Computed values

ordered In$_{0.75}$Ga$_{0.25}$N (space group Cm), C replacing N (C$_{N}$), position 2a, x/a = 0.43, y/b = 0, z/c = 0.1 | HSE06 (remark: further charges may be stable) | (3+/2+) level relative to the valence band maximum 0.96 eV | (3+/2+) level's depth below the conduction band minimum 0.06 eV | (2+/+) level relative to the valence band maximum 0.99 eV | (2+/+) level's depth below the conduction band minimum 0.03 eV | (+/0) level relative to the valence band maximum 1.02 eV | (+/0) level's depth below the conduction band minimum 0.00 eV
Fe$_{5}$Si (01$\bar{1}$2) (space group P$\bar{3}$m1), Fe$_{5}$Si termination above Fe$_{5}$Si | r2SCAN | direction-averaged surface stress (tensile positive) 2.1 N/m